HSE gives ZrAg5 (P4/mmm, tetragonal) (remark: doubtful: it includes the strain energy of another functional's geometry) a heat of formation of 0.03 eV per atom.